{"formula": "C2InSnTi4", "sg": "P-6m2, hexagonal", "xc": "PBEsol+DMFT", "largest lasting magnetic moment of any d shell in the paramagnetic regime [μ_B]": 0.048, "max. instantaneous d moment [μ_B]": 1.579}
{"formula": "In4MgMnSe8", "sg": "R3m, rhombohedral", "xc": "PBEsol+DMFT", "largest lasting magnetic moment of any d shell in the paramagnetic regime [μ_B]": 4.437, "max. instantaneous d moment [μ_B]": 4.484}
{"formula": "Al2CuNi3", "sg": "P4/mmm, tetragonal", "xc": "PBEsol+DMFT", "largest lasting magnetic moment of any d shell in the paramagnetic regime [μ_B]": 0.068, "max. instantaneous d moment [μ_B]": 0.950, "quasiparticle mass enhancement 1/Z": 1.242}
{"formula": "F6InRh", "sg": "C2/m, monoclinic", "xc": "PBEsol+DMFT", "largest lasting magnetic moment of any d shell in the paramagnetic regime [μ_B]": 0.032, "max. instantaneous d moment [μ_B]": 0.783}
{"formula": "As2BaCrCu (100) surface", "sg": "I-4m2, tetragonal", "case": "6.1 Å thick film", "xc": "PBEsol+DMFT", "largest lasting magnetic moment of any d shell in the paramagnetic regime [μ_B]": 3.635, "max. instantaneous d moment [μ_B]": 3.831}
{"formula": "cubic Laves phase YCo2", "sg": "Fd-3m", "case": "Sr substituting for Y, 12.5% Sr", "xc": "PBEsol+DMFT", "largest lasting magnetic moment of any d shell in the paramagnetic regime [μ_B]": 0.382, "max. instantaneous d moment [μ_B]": 1.501}
{"formula": "CoFeGa2", "sg": "P4/mmm, tetragonal", "case": "neutral Ga vacancy (VGa), 32-atom simulation cell", "xc": "PBEsol+DMFT", "largest lasting magnetic moment of any d shell in the paramagnetic regime [μ_B]": 1.748, "max. instantaneous d moment [μ_B]": 2.292}
{"formula": "Ni3Sb", "sg": "Pm-3n, cubic", "case": "Pb dopant on a Sb site (PbSb), 1-in-8 replacement", "xc": "PBEsol+DMFT", "largest lasting magnetic moment of any d shell in the paramagnetic regime [μ_B]": 0.133, "max. instantaneous d moment [μ_B]": 0.976}
{"formula": "naquite (iron monosilicide)", "case": "Na dopant on a Fe site (NaFe), 1-in-16 replacement", "xc": "PBEsol+DMFT", "largest lasting magnetic moment of any d shell in the paramagnetic regime [μ_B]": 0.694, "max. instantaneous d moment [μ_B]": 1.783}
{"formula": "AuCo3Sn2", "case": "thin film exposing the (10-10) face, ~11 Å thick, indexed on the ordered crystal's axes, outermost Sn replaced by Si", "xc": "PBEsol+DMFT", "largest lasting magnetic moment of any d shell in the paramagnetic regime [μ_B]": 1.086, "max. instantaneous d moment [μ_B]": 1.616, "quasiparticle mass enhancement 1/Z": 2.683}
{"formula": "Ta5WRu4", "sg": "P4/mmm", "case": "(110) surface, 4.5 Å film", "xc": "PBEsol+DMFT", "largest lasting magnetic moment of any d shell in the paramagnetic regime [μ_B]": 0.071, "max. instantaneous d moment [μ_B]": 1.518, "quasiparticle mass enhancement 1/Z": 1.041}
{"formula": "NbW4", "sg": "C2/m, monoclinic", "xc": "PBEsol+DMFT", "largest lasting magnetic moment of any d shell in the paramagnetic regime [μ_B]": 0.041, "max. instantaneous d moment [μ_B]": 1.698, "quasiparticle mass enhancement 1/Z": 1.016}
{"formula": "BrCoSe", "sg": "Pmmn, orthorhombic", "case": "2D form, 2 ML", "xc": "PBEsol+DMFT", "largest lasting magnetic moment of any d shell in the paramagnetic regime [μ_B]": 0.173, "max. instantaneous d moment [μ_B]": 1.361, "quasiparticle mass enhancement 1/Z": 1.527}
{"formula": "L21 Co2FeGa", "case": "Rh dopant on a Fe site (RhFe), 1-in-8 replacement", "xc": "PBEsol+DMFT", "largest lasting magnetic moment of any d shell in the paramagnetic regime [μ_B]": 2.613, "max. instantaneous d moment [μ_B]": 2.815}
{"formula": "CoMnRuV (110) surface", "sg": "F-43m, cubic", "case": "6.2 Å thick film", "xc": "PBEsol+DMFT", "largest lasting magnetic moment of any d shell in the paramagnetic regime [μ_B]": 3.842, "max. instantaneous d moment [μ_B]": 3.949}
{"formula": "FeIr7", "sg": "I4/mmm, tetragonal", "case": "Mn dopant on a Fe site (MnFe), 1-in-4 replacement", "xc": "PBEsol+DMFT", "largest lasting magnetic moment of any d shell in the paramagnetic regime [μ_B]": 2.043, "max. instantaneous d moment [μ_B]": 2.806}
{"formula": "HfN5TiZr3", "sg": "I4mm, tetragonal", "xc": "PBEsol+DMFT", "largest lasting magnetic moment of any d shell in the paramagnetic regime [μ_B]": 0.147, "max. instantaneous d moment [μ_B]": 1.441}
{"formula": "CrMn2Si", "sg": "P4/mmm, tetragonal", "xc": "PBEsol+DMFT", "largest lasting magnetic moment of any d shell in the paramagnetic regime [μ_B]": 0.227, "max. instantaneous d moment [μ_B]": 1.903, "quasiparticle mass enhancement 1/Z": 1.335}
{"formula": "Hf2N5VZr2", "sg": "R-3m, rhombohedral", "case": "O dopant on a N site (O_N) (next to 3 Hf and 3 Zr), 1-in-20 replacement", "xc": "PBEsol+DMFT", "largest lasting magnetic moment of any d shell in the paramagnetic regime [μ_B]": 2.157, "max. instantaneous d moment [μ_B]": 2.540}
{"formula": "CaMn7O12", "sg": "Im-3, cubic", "xc": "PBEsol+DMFT", "remark": "not the ground state", "largest lasting magnetic moment of any d shell in the paramagnetic regime [μ_B]": 3.956, "max. instantaneous d moment [μ_B]": 4.037}
{"formula": "Ba2MnSe6Ti (10-10) surface", "sg": "P-3m1, trigonal", "case": "12.0 Å thick film", "xc": "PBEsol+DMFT", "remark": "not the ground state", "largest lasting magnetic moment of any d shell in the paramagnetic regime [μ_B]": 2.964, "max. instantaneous d moment [μ_B]": 3.233}
{"formula": "Co3Ir2", "sg": "I4/mmm, tetragonal", "case": "Fe dopant on an Ir site (FeIr), 1-in-10 replacement", "xc": "PBEsol+DMFT", "largest lasting magnetic moment of any d shell in the paramagnetic regime [μ_B]": 1.411, "max. instantaneous d moment [μ_B]": 2.228}
{"formula": "Bi2PdPt", "sg": "P-3m1, trigonal", "xc": "PBEsol+DMFT", "largest lasting magnetic moment of any d shell in the paramagnetic regime [μ_B]": 0.017, "max. instantaneous d moment [μ_B]": 0.687, "quasiparticle mass enhancement 1/Z": 1.009}
{"formula": "Y2Fe3Al", "sg": "R-3m", "case": "Hf substituting for Y, 1 in 8", "xc": "PBEsol+DMFT", "largest lasting magnetic moment of any d shell in the paramagnetic regime [μ_B]": 1.251, "max. instantaneous d moment [μ_B]": 2.110}